Within r²SCAN+rVV10, the Al (001)/SrF2 (110) interface is found to have a spacing of 2.30 Å.
Within r²SCAN+rVV10, the Sn (100)/HfSiO4 (101) interface is found to have a spacing of 2.69 Å.
Within r²SCAN+rVV10, Ru(0001) on SnO2(110) (rutile structure) is found to have a spacing of 1.72 Å.
the Rh (001)/CaF2 (111) interface was studied in r²SCAN+rVV10, where its spacing equals 2.39 Å.
Within r²SCAN+rVV10, the Pt3Sn (111)/corundum-type Al2O3 (11−20) interface is found to have a spacing of 2.28 Å.
Within r²SCAN+rVV10, Bi(0001) on ZnO(10−10) (wurtzite structure) is found to have a spacing of 2.48 Å.
Within r²SCAN+rVV10, the Cu3Au (111)/LiF (001) interface is found to have a spacing of 2.86 Å.
K(110) on HfC(110) (rock salt structure) was studied in r²SCAN+rVV10, where its spacing equals 2.42 Å.
Within r²SCAN+rVV10, the Ru (0001)/CaMoO4 (001) interface is found to have a spacing of 1.89 Å.
Within r²SCAN+rVV10, AgMg(110) on BaO-ended BaZrO3(001) (cubic perovskite structure) is found to have a spacing of 2.84 Å.
the Ag (001)/YF3 (010) interface was studied in r²SCAN+rVV10, where its spacing equals 2.55 Å.
Within r²SCAN+rVV10, Pd(001) on HfO2(110) (polar orthorhombic hafnia structure) is found to have a spacing of 2.08 Å.
Sb(0001) on BeO(10−10) (wurtzite structure) was studied in r²SCAN+rVV10, where its spacing equals 3.22 Å.
Within r²SCAN+rVV10, Ni(001) on La2SiO5(100) (X1 oxyorthosilicate structure) is found to have a spacing of 2.08 Å.
the Cu3Au (111)/β-gallia-type Al2O3 (100) interface was studied in r²SCAN+rVV10, where its spacing equals 2.63 Å.
the Cu (111)/Ta2O5 (100) interface was studied in r²SCAN+rVV10, where its spacing equals 2.02 Å.
the Pb (001)/bixbyite-type In2O3 (110) interface was studied in r²SCAN+rVV10, where its spacing equals 2.26 Å.
Within r²SCAN+rVV10, the Ru (0001)/TiO2-terminated BaTiO3 (001) interface is found to have a spacing of 2.02 Å.
Rh(001) on CaWO4(112) (scheelite structure) was studied in r²SCAN+rVV10, where its spacing equals 1.40 Å.
the Pb (111)/La2SiO5 (100) interface was studied in r²SCAN+rVV10, where its spacing equals 2.91 Å.
the Ce (001)/KCl (001) interface was studied in r²SCAN+rVV10, where its spacing equals 3.18 Å.
the Pt (111)/corundum-type Ga2O3 (0001) interface was studied in r²SCAN+rVV10, where its spacing equals 2.15 Å.
Within r²SCAN+rVV10, the Rh (111)/baddeleyite-type ZrO2 (−111) interface is found to have a spacing of 1.59 Å.
the In (101)/polar orthorhombic hafnia-type HfO2 (210) interface was studied in r²SCAN+rVV10, where its spacing equals 2.10 Å.
Within r²SCAN+rVV10, the NiAl (110)/polar orthorhombic hafnia-type HfO2 (210) interface is found to have a spacing of 1.86 Å.
Ta(110) on TiO2(100) (rutile structure) was studied in r²SCAN+rVV10, where its spacing equals 1.36 Å.
Within r²SCAN+rVV10, Fe(110) on TiO2(101) (anatase structure) is found to have a spacing of 1.55 Å.
Within r²SCAN+rVV10, the AgMg (110)/LaScO3 (100) interface is found to have a spacing of 1.94 Å.
the V (110)/baddeleyite-type HfO2 (111) interface was studied in r²SCAN+rVV10, where its spacing equals 1.36 Å.
Within r²SCAN+rVV10, CuPd(110) on Si-ended La2SiO5(010) (X1 oxyorthosilicate structure) is found to have a spacing of 1.78 Å.
Within r²SCAN+rVV10, the Ag (111)/ZrO2-terminated BaZrO3 (001) interface is found to have a spacing of 2.64 Å.
the Au (111)/MgO (001) interface was studied in r²SCAN+rVV10, where its spacing equals 2.78 Å.